Computed values

[LDA] trigonal InAlN2 (space group #156), -1.5% biaxial strain in the (0001) plane (remark: doubtful): mean high-frequency relative permittivity = 6.090
[PBEsol] zinc-blende AlAs (space group F-43m): mean high-frequency relative permittivity = 9.597 [measured: electronic permittivity 8.16 (300 K)]
[PBEsol] CdZnSeTe (space group P3m1), on the lattice of MgZnSeTe (remark: doubtful): mean high-frequency relative permittivity = 8.285, long-wavelength refractive index n_∞ averaged over polarisation directions = 2.878
[PBE] trigonal ScInGaN3 (space group #156), +0.75% uniaxial strain along [1-100] (remark: doubtful): mean high-frequency relative permittivity = 7.546, long-wavelength refractive index n_∞ averaged over polarisation directions = 2.747
[PBE] zinc-blende CdS (space group #216), +1.5% biaxial strain in the (111) plane (remark: doubtful): mean high-frequency relative permittivity = 6.301, long-wavelength refractive index n_∞ averaged over polarisation directions = 2.510 [measured: unstrained CdS (hawleyite, F-43m): refractive index 2.5 (at 589 nm); unstrained CdS (zincblende, F-43m): electronic permittivity 5.27]
[PBEsol] rock-salt NaI: mean high-frequency relative permittivity = 3.479, long-wavelength refractive index n_∞ averaged over polarisation directions = 1.865, extraordinary minus ordinary refractive index = 0.000 [measured: electronic permittivity 2.91 (NaCl structure, square of refractive index), refractive index 1.85 (emission peak 415 nm)]
[PBE] zinc-blende GaN, +3% biaxial strain in the (001) plane (remark: doubtful): mean high-frequency relative permittivity = 6.434 [measured: unstrained GaN (zinc blende, F-43m): electronic permittivity 5.35 (single crystal, 300 K)]
[r²SCAN] RbAu (space group Pm-3m), +2.25% biaxial strain in the (001) plane: mean high-frequency relative permittivity = 4.844
[PBE] PbFCl-type ZrOS, +1.5% biaxial strain in the (001) plane, other dimensions held (remark: doubtful): mean high-frequency relative permittivity = 10.31, long-wavelength refractive index n_∞ averaged over polarisation directions = 3.210
[PBEsol] HgZn3Se4 (space group P3m1), on the lattice of HgZn3S4 (remark: doubtful): mean high-frequency relative permittivity = 8.675, long-wavelength refractive index n_∞ averaged over polarisation directions = 2.945